DFT results

Compound, Space group, Functional, Drude plasma energy ħω_p [eV]
Pd2Se3Sn, No. 164, "r2SCAN+rVV10, from the optical spectrum", 3.69
hexagonal InNi3, -, "r2SCAN, from the optical spectrum", 2.80
Nb3O10Sr4, No. 139, "r2SCAN+rVV10, from the optical spectrum", 3.65
B4TaTm, No. 55, "r2SCAN, from the optical spectrum", 2.18
Hf2ZnN, P63/mmc, "r2SCAN, from the optical spectrum", 3.95
CNTh2, No. 166, "r2SCAN, from the optical spectrum", 4.85
AgZn5, No. 189, "r2SCAN+rVV10, from the optical spectrum", 6.84
Fe4Ni3, No. 2, "r2SCAN, from the optical spectrum", 6.20